AgSnAsSe3 (P21/m) by r2SCAN+rVV10 -> V/N 24.1 Å3/atom
monoclinic Ti₂VS₄ (C2/m) by r2SCAN -> V/N 17.1 Å3/atom